Simulation summary

compound & theory & calculated band gap [eV] \\
\hline
n=2 Ruddlesden-Popper Nb$_2$O$_7$Rb$_2$Sr & HSE06 & 2.92 \\